{"compound": "Pca2_1 HfO₂ (100) slab in vacuum (2 cation layers)", "system": "polar axis along c, in-plane lattice parameters relaxed, areas refer to the as-cut cell, clean surfaces", "method": "r2SCAN+rVV10", "remark": "not checked against measurements", "E(parent bulk) − E(monoclinic P21/c bulk) [meV per cation]": 44.8}
{"compound": "Pca2_1 ZrO₂ (010) slab in vacuum (6 cation layers)", "system": "polarization along c, fluorine substituted for oxygen 2:1 on both surfaces, 2 O replaced per surface per 27 Å² cell", "method": "one-shot HSE06 on r2SCAN+rVV10 orbitals and geometries", "remark": "not checked against measurements", "E(parent bulk) − E(monoclinic P21/c bulk) [meV per cation]": 62.4}